Computed values

When NiLi2Na2TeO6 in #5 is calculated with r2SCAN+U, the number of electrons in occupied 3d states per Ni atom is 8.2, the centroid of the occupied Ni 3d PDOS (E_VBM = 0) is -2.49 eV, the number of electrons in occupied 5s states per Te atom is 0.7, the centroid of the occupied Te 5s PDOS (E_VBM = 0) is -9.25 eV, the number of electrons in occupied 5p states per Te atom is 1.3 and the centroid of the occupied Te 5p PDOS (E_VBM = 0) is -5.35 eV.
When Sn4Pd in #68 is calculated with r²SCAN, the number of electrons in occupied 4d states per Pd atom is 9.3, the palladium 4d band centre (filled states only, Fermi level at zero) is -3.79 eV, the number of electrons in occupied 5s states per Sn atom is 1.6, the tin 5s band centre (filled states only, Fermi level at zero) is -6.88 eV, the number of electrons in occupied 5p states per Sn atom is 2.4 and the tin 5p band centre (filled states only, Fermi level at zero) is -3.32 eV.
We ran r²SCAN on NiCo in #187 and found that its number of electrons in occupied 3d states per Co atom is 7.7, its cobalt 3d band centre (filled states only, Fermi level at zero) is -2.95 eV, its number of electrons in occupied 3d states per Ni atom is 8.8 and its nickel 3d band centre (filled states only, Fermi level at zero) is -2.50 eV.
We ran r²SCAN on IrNiLa in #187 and found that its number of electrons in occupied 5d states per Ir atom is 8.1 and its iridium 5d band centre (filled states only, Fermi level at zero) is -2.37 eV.
We ran r2SCAN+rVV10 on Nb3PoCl7 in #186 and found that its number of electrons in occupied 4d states per Nb atom is 3.9, its centroid of the occupied Nb 4d PDOS (E_VBM = 0) is -2.63 eV, its number of electrons in occupied 6p states per Po atom is 3.9, its centroid of the occupied Po 6p PDOS (E_VBM = 0) is -1.78 eV, its number of electrons in occupied 3p states per Cl atom is 5.3 and its centroid of the occupied Cl 3p PDOS (E_VBM = 0) is -4.38 eV.
We ran r2SCAN+rVV10 on C15H14Cl2N2O2 in #2 and found that its number of electrons in occupied 2p states per C atom is 2.7, its centroid of the occupied C 2p PDOS (E_VBM = 0) is -5.08 eV, its number of electrons in occupied 1s states per H atom is 0.6, its centroid of the occupied H 1s PDOS (E_VBM = 0) is -5.46 eV, its number of electrons in occupied 2p states per O atom is 4.4 and its centroid of the occupied O 2p PDOS (E_VBM = 0) is -4.18 eV.
We ran r²SCAN on Ag8SiS6 in Pmn21 and found that its number of electrons in occupied 4d states per Ag atom is 9.8, its centroid of the occupied Ag 4d PDOS (E_VBM = 0) is -3.53 eV, its number of electrons in occupied 3p states per Si atom is 2.2, its number of electrons in occupied 3p states per S atom is 4.8 and its centroid of the occupied S 3p PDOS (E_VBM = 0) is -3.28 eV.
When Ni2LaAsP in #129 is calculated with r²SCAN, the number of electrons in occupied 5d states per La atom is 2.3, the number of electrons in occupied 4f states per La atom is 0.2, the lanthanum 4f band centre (filled states only, Fermi level at zero) is -2.09 eV, the number of electrons in occupied 3d states per Ni atom is 8.9, the nickel 3d band centre (filled states only, Fermi level at zero) is -2.13 eV and the number of electrons in occupied 4s states per As atom is 1.6.
When AcI3 in P63/m is calculated with r2SCAN+rVV10, the number of electrons in occupied 6d states per Ac atom is 1.8, the number of electrons in occupied 5f states per Ac atom is 0.5, the centroid of the occupied Ac 5f PDOS (E_VBM = 0) is -2.73 eV, the number of electrons in occupied 5p states per I atom is 5.2 and the centroid of the occupied I 5p PDOS (E_VBM = 0) is -1.53 eV.
When CuGeO3 (copper germanate) in #2 is calculated with r2SCAN+U, the number of electrons in occupied 2p states per O atom is 5.1 and the centroid of the occupied O 2p PDOS (E_VBM = 0) is -3.10 eV.
We ran r2SCAN+U on TmCoO3 in Pnma and found that its number of electrons in occupied 5d states per Tm atom is 1.2, its centroid of the occupied Tm 5d PDOS (E_VBM = 0) is -3.29 eV, its number of electrons in occupied 3d states per Co atom is 7.2, its centroid of the occupied Co 3d PDOS (E_VBM = 0) is -2.19 eV, its number of electrons in occupied 2p states per O atom is 5.0 and its centroid of the occupied O 2p PDOS (E_VBM = 0) is -2.71 eV.
When CoNb6As2 in #189 is calculated with r²SCAN, the number of electrons in occupied 4d states per Nb atom is 4.3, the niobium 4d band centre (filled states only, Fermi level at zero) is -2.60 eV, the number of electrons in occupied 3d states per Co atom is 7.8, the cobalt 3d band centre (filled states only, Fermi level at zero) is -2.65 eV, the number of electrons in occupied 4s states per As atom is 1.4 and the arsenic 4s band centre (filled states only, Fermi level at zero) is -12.62 eV.
When ZnIr2Ta in #139 is calculated with r²SCAN, the number of electrons in occupied 5d states per Ta atom is 4.0, the tantalum 5d band centre (filled states only, Fermi level at zero) is -3.72 eV, the number of electrons in occupied 5d states per Ir atom is 8.1, the iridium 5d band centre (filled states only, Fermi level at zero) is -3.35 eV, the number of electrons in occupied 3d states per Zn atom is 9.9 and the zinc 3d band centre (filled states only, Fermi level at zero) is -7.59 eV.
When TiHf7O16 in #1 is calculated with r²SCAN, the number of electrons in occupied 5d states per Hf atom is 1.6, the centroid of the occupied Hf 5d PDOS (E_VBM = 0) is -3.47 eV, the number of electrons in occupied 3d states per Ti atom is 1.9, the centroid of the occupied Ti 3d PDOS (E_VBM = 0) is -3.01 eV, the number of electrons in occupied 2p states per O atom is 4.9 and the centroid of the occupied O 2p PDOS (E_VBM = 0) is -2.43 eV.
We ran r²SCAN on Zn3PtPd2Zr3 in #189 and found that its number of electrons in occupied 4d states per Zr atom is 3.2, its zirconium 4d band centre (filled states only, Fermi level at zero) is -2.27 eV, its number of electrons in occupied 4d states per Pd atom is 9.2, its palladium 4d band centre (filled states only, Fermi level at zero) is -4.00 eV, its number of electrons in occupied 5d states per Pt atom is 9.1 and its platinum 5d band centre (filled states only, Fermi level at zero) is -3.69 eV.
We ran r²SCAN on BiMn4Sb3 in #25 and found that its number of electrons in occupied 5s states per Sb atom is 1.8, its antimony 5s band centre (filled states only, Fermi level at zero) is -9.69 eV, its number of electrons in occupied 5p states per Sb atom is 3.9 and its antimony 5p band centre (filled states only, Fermi level at zero) is -3.18 eV.
When GaCo2La5 in #140 is calculated with r²SCAN, the number of electrons in occupied 4s states per Ga atom is 1.2, the gallium 4s band centre (filled states only, Fermi level at zero) is -5.80 eV, the number of electrons in occupied 4p states per Ga atom is 2.2 and the gallium 4p band centre (filled states only, Fermi level at zero) is -1.14 eV.
We ran r²SCAN on Sn2AuLa5 in #55 and found that its number of electrons in occupied 5s states per Sn atom is 1.4, its tin 5s band centre (filled states only, Fermi level at zero) is -6.99 eV, its number of electrons in occupied 5p states per Sn atom is 3.0 and its tin 5p band centre (filled states only, Fermi level at zero) is -1.63 eV.
We ran r²SCAN on AlCu2CaSi in #44 and found that its number of electrons in occupied 3d states per Cu atom is 9.8, its copper 3d band centre (filled states only, Fermi level at zero) is -3.24 eV, its number of electrons in occupied 3p states per Al atom is 2.6, its aluminum 3p band centre (filled states only, Fermi level at zero) is -3.27 eV, its number of electrons in occupied 3p states per Si atom is 3.5 and its silicon 3p band centre (filled states only, Fermi level at zero) is -2.95 eV.
We ran r²SCAN on La8CoNiPt2 in P2/m and found that its number of electrons in occupied 5d states per La atom is 2.2, its lanthanum 5d band centre (filled states only, Fermi level at zero) is -1.70 eV, its number of electrons in occupied 4f states per La atom is 0.2, its lanthanum 4f band centre (filled states only, Fermi level at zero) is -1.88 eV, its number of electrons in occupied 3d states per Co atom is 7.9 and its cobalt 3d band centre (filled states only, Fermi level at zero) is -1.80 eV.
We ran r²SCAN on SrCuSbS3 in Pbam and found that its number of electrons in occupied 3d states per Cu atom is 9.8, its centroid of the occupied Cu 3d PDOS (E_VBM = 0) is -1.66 eV, its number of electrons in occupied 5s states per Sb atom is 1.8, its centroid of the occupied Sb 5s PDOS (E_VBM = 0) is -8.94 eV, its number of electrons in occupied 5p states per Sb atom is 2.5 and its number of electrons in occupied 3p states per S atom is 4.9.
We ran r²SCAN on Ru4ThSb12 in #204 and found that its number of electrons in occupied 5s states per Sb atom is 1.6, its centroid of the occupied Sb 5s PDOS (E_VBM = 0) is -9.48 eV, its number of electrons in occupied 5p states per Sb atom is 3.2 and its centroid of the occupied Sb 5p PDOS (E_VBM = 0) is -3.21 eV.
When NpRb3F7 in #8 is calculated with r2SCAN+U, the number of electrons in occupied 4p states per Rb atom is 6.0, the centroid of the occupied Rb 4p PDOS (E_VBM = 0) is -9.00 eV, the number of electrons in occupied 6d states per Np atom is 1.2, the centroid of the occupied Np 6d PDOS (E_VBM = 0) is -4.08 eV, the number of electrons in occupied 5f states per Np atom is 3.6 and the centroid of the occupied Np 5f PDOS (E_VBM = 0) is -0.72 eV.
When PbCuHo in #186 is calculated with r²SCAN, the number of electrons in occupied 6p states per Pb atom is 3.3 and the lead 6p band centre (filled states only, Fermi level at zero) is -2.79 eV.